Q: What does ωB97M-V without VV10//ωB97X-D3(BJ) give for gaseous Si(OH)2 (name: dihydroxosilicon) (remark: not checked against measurements)?
A: The mean static electronic polarizability volume α′ is 5.88 Å³.

Q: What does PBEsol (partly with r2SCAN force constants) + T-matrix and Boltzmann transport give for the Zr_Al defect in zinc-blende AlP (1E20 defects/cc, defect charge +1, free-carrier scattering off) (remark: the same calculation in r2SCAN missed its lab check on dopants that give free carriers; the defect's scattering is probably a little low; from a small supercell, whose images affect the defect strongly)?
A: The lattice thermal conductivity (T = 300 K, boundary mean free path Λb = 20 nm) is 8.93 W/(m·K), the lattice thermal conductivity (T = 300 K, boundary mean free path Λb = 100 nm) is 16.2 W/(m·K) and the lattice thermal conductivity (T = 300 K, boundary mean free path Λb = 1000 nm) is 24.6 W/(m·K).